DFT results

Crystal  Space group  Case  Theory  Remark  Result  experimental value
Hf₃Ru₂Ni(110) surface  #123  6.8 Å thick  GGA-PBEsol  -  E_surf 2.20 J/m2  -
Cu₃SbS₄  #31  P atom occupying a S lattice site (site 2 of 3), 1 in every 16 substituted  MS-PBEl  -  N(E) within ~0.4 eV of EF 0.284 states/eV per atom  -
ordered W₀.₅Mo₀.₅(010) surface  #67  4.5 Å thick  EAM (force field)  -  E_surf 2.36 J/m2  -
Pt₂Pd₃  #139  neutral Pt vacancy, calculated in a cell of 25 atoms  r²SCAN  -  N(E) within ~0.4 eV of EF 1.567 states/eV per atom  -
CoPt₂Cu₂(11-20) surface  #160  4.0 Å thick  GGA-PBEsol  -  E_vac − EF 4.95 eV  -
BaCuSF(100) surface  #129  4.0 Å thick  HSE  -  calculated lowest direct bandgap 2.171 eV  BaCuSF (P4/nmm): band gap 3.2 eV (298 K, bulk, undoped)
Pt₄Ni₃Sn  #139  -  SevenNet-0 (machine-learned potential)  -  formation energy per atom -0.17 eV per atom  -
Ti₃GeO₈  #115  neutral Ge vacancy, calculated in a cell of 48 atoms  r²SCAN  -  total magnetic moment per cell 4 μB; largest local magnetic moment (spin contribution) 0.776 μB  -
Y₃Ni₂CuAl₃  -  thin (10-10)-oriented layer, ~12 Å thick, indexed on the ordered crystal's axes, outermost Y replaced by La  HSE  -  calculated band-gap energy 0.00 eV  -
Ba₂Pd₆AlAs  #166  In atom occupying an Al lattice site, 1 in every 4 substituted  WC  doubtful: it includes the strain energy of another functional's geometry  substitution energy E_sub 0.88 eV  -
rhombohedral BaBiO₃(10-10) surface  -  5.3 Å thick  AM05  -  N(E) within ~0.2 eV of EF 0.505 states/eV per atom  -
Co3PtPd  R3m  (11-20) surface, 9.2 Å film  r²SCAN  -  N(E) within ~0.2 eV of EF 0.825 states/eV per atom; spin polarisation near the Fermi level -50.82 %; largest local magnetic moment (spin contribution) 2.203 μB  -
Sr₃Mg₂  #123  neutral Sr vacancy (site 3 of 4), supercell of 40 atoms, under magnesium-rich conditions  GGA-PBEsol  -  formation energy 1.44 eV  -
Ti₂SiN  #194  Sn atom occupying a Si lattice site, 1 in every 8 substituted  r2SCAN+SOC  -  substitution energy E_sub 0.98 eV  -
RhSn₂  #140  In atom occupying a Sn lattice site, 1 in every 16 substituted  r2SCAN+rVV10+SOC  -  N(E) within ~0.4 eV of EF 0.363 states/eV per atom  -
AlSb(110) surface  #136  13.3 Å thick  r²SCAN  -  E_vac − E_VBM 5.15 eV  AlSb (F-43m): ionisation energy 5.15 eV (single crystal, (110) face, photoelectric threshold)